When Nb3V (Cmcm) is calculated with DFT-PBEsol, the ΘD (elastic) is 228.0 K. Experimentally, Nb0.75V0.25 (alloy, Im-3m) has a Debye temperature of 278 K (calorimetric).